First-principles data

formula  space group  theory  bulk modulus B [GPa]
HfPdCuSi₂  #119  r2SCAN  171